DFT results

r²SCAN+rVV10 run on Fm-3m Rh(100) on P63/mmc InGaO3(11-20) finished: shortest distance across = 2.13 Å, interface dipole = 1.09 eV
r2SCAN run on Ho on top of ZnSe(001) finished: interface energy = -2.89 J/m²